cubic aluminum arsenide (AlAs) in F4̄3m, under a constant hydrostatic tension of 2 GPa, in tension along [111], other stresses relaxed, stress and strain counted from the hydrostatic state by DFT (r2SCAN) → d(Al–As) of the most stretched bond at tensile strain ε = 0% 2.480 Å, d(Al–As) of the most stretched bond at tensile strain ε = 1% 2.496 Å, d(Al–As) of the most stretched bond at tensile strain ε = 2.5% 2.520 Å, d(Al–As) of the most stretched bond at tensile strain ε = 5% 2.566 Å, d(Al–As) of the most stretched bond at tensile strain ε = 7.5% 2.620 Å, d(Al–As) of the most stretched bond at tensile strain ε = 10% 2.682 Å